unsupported 8-cation-layer ZrO2 (011) slab cleaved from the centrosymmetric orthorhombic Pbcn phase, orientation given for a 5.0 × 5.6 × 5.2 Å bulk cell, each surface carrying 3 adsorbed H2O per 38 Å² by PBEsol on r2SCAN+rVV10 geometries (remark: not checked against measurements) -> E(parent bulk) − E(monoclinic P21/c bulk) 159.5 meV per cation
a free-standing (111) film of 3 cation layers cut from polar orthorhombic (Pca21) Hf0.5Zr0.5O2, polar axis c, Hf and Zr in alternate planes, with 4 × (O replaced by 2 F) on each face per 45 Å² cell by PBEsol on r2SCAN+rVV10 geometries (remark: not checked against measurements) -> E(parent bulk) − E(monoclinic P21/c bulk) 55.2 meV per cation
substrate-free HfO2 film 6 cation layers thick, cut parallel to the (110) plane of the tetragonal P42/nmc crystal, indexing cell 3.6 × 3.6 × 5.2 Å, surface cell 1×2, adsorbates: none, symmetry: constrained by LDA on r2SCAN+rVV10 geometries (remark: not checked against measurements) -> E(parent bulk) − E(monoclinic P21/c bulk) 114.6 meV per cation